First-principles data

formula; system; functional; remark; nuclear quadrupole coupling constant C_Q of ¹⁷O [MHz]
low-density non-crystalline InGaZnO₄ (mass density 5.53 g/cm³); "O atom (bonded to 1 In and 2 Zn; 3.07 Å from the defect) at interstitial H (charge -1; as H on metal; nearest metals Zn at 1.6 Å, Zn at 2.0 Å, Zn at 2.6 Å, Ga at 3.1 Å and Ga at 3.2 Å)"; HSE06 on r2SCAN geometries; "such values missed their lab check; a learned potential made the glass; usually not the lowest form at this charge"; 5.06